Calculated properties

Within DFT (r2SCAN), As2O3 (space group P42/mcm) is found to have a ρ of 5.255 g/cm^3, a nearest-neighbor distance averaged over all atoms of 2.126 Å, a cell parameter a of 4.943 Å, a c of 5.117 Å and an average As-site bond length (6 nearest neighbors) of 2.144 Å. Measurements on As2O3 (cubic, Fd-3m) find a density of 3.87 g/cm³. monoclinic PtSSe (space group P21/m) was studied in PBE+D3(BJ), where its ρ equals 9.116 g/cm^3, its nearest-neighbor distance averaged over all atoms equals 2.433 Å, its cell parameter a equals 4.770 Å, its lattice constant b equals 3.675 Å, its c equals 6.361 Å and its lattice parameter β (conventional cell) equals 90.23 °. monoclinic SrCsCl3 (space group Cm) was studied in DFT (PBEsol), where its ρ equals 3.049 g/cm^3, its nearest-neighbor distance averaged over all atoms equals 2.980 Å, its cell parameter a equals 7.957 Å, its lattice constant b equals 7.939 Å, its c equals 5.636 Å and its lattice parameter β (conventional cell) equals 90.50 °. Within DFT (PBEsol), tetragonal AlSnS2F (space group P4/mmm) is found to have a ρ of 4.544 g/cm^3, a nearest-neighbor distance averaged over all atoms of 2.293 Å, a cell parameter a of 4.752 Å, a c of 3.703 Å and an average Sn-site bond length (22 nearest neighbors) of 3.438 Å. W2Ta2SeTe7 (space group Pm) was studied in rev-vdW-DF2, where its ρ equals 9.229 g/cm^3, its nearest-neighbor distance averaged over all atoms equals 2.702 Å, its cell parameter a equals 6.192 Å, its lattice constant b equals 3.579 Å, its c equals 13.82 Å and its lattice parameter β (conventional cell) equals 90.40 °. Within DFT (r2SCAN), monoclinic TiNbCN (space group Cm) is found to have a ρ of 6.627 g/cm^3, a nearest-neighbor distance averaged over all atoms of 2.161 Å, a cell parameter a of 5.338 Å, a lattice constant b of 3.085 Å, a c of 5.378 Å and a lattice parameter β (conventional cell) of 109.3 °. AuAg7InPb (space group Pm) was studied in DFT (PBEsol), where its ρ equals 11.37 g/cm^3, its nearest-neighbor distance averaged over all atoms equals 2.854 Å, its cell parameter a equals 5.104 Å, its lattice constant b equals 3.116 Å, its c equals 11.78 Å and its lattice parameter β (conventional cell) equals 96.67 °. tetragonal HfNiPbO4 (space group I4mm) was studied in rVV10, where its ρ equals 9.199 g/cm^3, its nearest-neighbor distance averaged over all atoms equals 2.019 Å, its cell parameter a equals 3.549 Å, its c equals 14.57 Å and its average Ni-site bond length (4 nearest neighbors) equals 1.845 Å.